barium ruthenium iridium germanide (BaRuIrGe2) (I-4m2, tetragonal), (100) face, 17.1 Å slab by vdW-DF2 -> electronic DOS in a window of about ±0.2 eV centered on the Fermi energy 0.476 states/eV per atom
(10-10)-oriented intermetallic MgLaPt2Al2 surface (P-3m1, trigonal), 11.4 Å slab by MGGAC -> electronic DOS in a window of about ±0.2 eV centered on the Fermi energy 0.580 states/eV per atom
gold zinc germanide (Au5Zn4Ge) (P4/mmm, tetragonal), (110) face, 9.1 Å slab by HSE (remark: doubtful) -> electronic DOS in a window of about ±0.2 eV centered on the Fermi energy 0.247 states/eV per atom
AlB2-type yttrium diboride by HSE -> electronic DOS in a window of about ±0.2 eV centered on the Fermi energy 0.236 states/eV per atom, average band velocity magnitude at EF 7.376 10⁵ m/s
calcium zinc germanide (CaZnGe) (P63/mmc, hexagonal) by r²SCAN -> electronic DOS in a window of about ±0.2 eV centered on the Fermi energy 0.193 states/eV per atom
(100)-oriented intermetallic Fe4Pd5 surface (I4/mmm, tetragonal), 8.0 Å slab by HSE12 -> electronic DOS in a window of about ±0.2 eV centered on the Fermi energy 0.289 states/eV per atom, electron spin polarization in an energy window around EF -29.02 %, max. atomic spin moment ms 3.656 μB
intermetallic Mg3PtPd (Cmcm, orthorhombic) by r²SCAN -> electronic DOS in a window of about ±0.2 eV centered on the Fermi energy 0.345 states/eV per atom
Pd5AgSn3 (P63/mcm), (11-20) surface, 7.9 Å film by HSE -> electronic DOS in a window of about ±0.2 eV centered on the Fermi energy 0.326 states/eV per atom
MoSi2 (molybdenum disilicide) (Pnma, orthorhombic), (001) face, 12.5 Å slab by r2SCAN+SOC -> electronic DOS in a window of about ±0.2 eV centered on the Fermi energy 0.184 states/eV per atom
(010)-oriented Sc5PS4 surface (Immm, orthorhombic), 10.3 Å slab by GGA-PBEsol -> electronic DOS in a window of about ±0.2 eV centered on the Fermi energy 0.604 states/eV per atom
intermetallic Fe7Co (P-6m2, hexagonal) by DFT-LDA -> electronic DOS in a window of about ±0.2 eV centered on the Fermi energy 1.299 states/eV per atom
(100)-oriented intermetallic Mg2Ga2Al3 surface (C2/m, monoclinic), 9.5 Å slab by mBEEF -> electronic DOS in a window of about ±0.2 eV centered on the Fermi energy 0.262 states/eV per atom